## a-SiO$_{2}$ with a surface OH coverage of 4.1 per nm², reaction O-H* + Mo(cht)(CO)3 → O-Mo(CO)3(cht·H)* (Mo(cht)(CO)3 = tricarbonyl(cycloheptatriene)molybdenum) at a full inhibitor layer of acetic acid (bound by AcOH + OH* → C2H3O2* + H2O; 3.4 per nm²), less one molecule per cell,, A = 1.45 nm², P = 10 Pa
transition-state theory on ωB97M-V//r2SCAN+rVV10 results
remark: not checked against measurements; one patch of a glass that a learned potential made; the slab has a lower form; with estimated vibrations
activation energy of the reaction from the adsorbed state, from the local Arrhenius slope at 250 °C: 1.37 eV
log10[k(250 °C)/s⁻¹] for the adsorbed precursor state reacting: -1.6
log10(k$_{rev}$/s⁻¹) at 250 °C: 1.6
log10 of the forward turnover frequency in s⁻¹ at 250 °C, neglecting the reverse reaction: -8.5

## gas-phase electron–SnCl$_{2}$(CO) collision process yielding the SnCl(CO)⁺ fragment ion, a neutral Cl atom and 2 free electrons
r2SCAN-D4//ωB97X-D3(BJ) results
remark: not checked against measurements
minimum energy thermochemically required for the reaction at 0 K: 10.87 eV